First-principles data

Calculations on layered hexagonal (held flat) AlN with Lu on 50% of the cation sites (stress-free, one quasi-random Al24Lu24N48 cell) with HSE06 on r²SCAN+rVV10 geometries (remark: this method missed its lab check) yield a theoretical band gap (counting any defect levels) of 2.2 eV.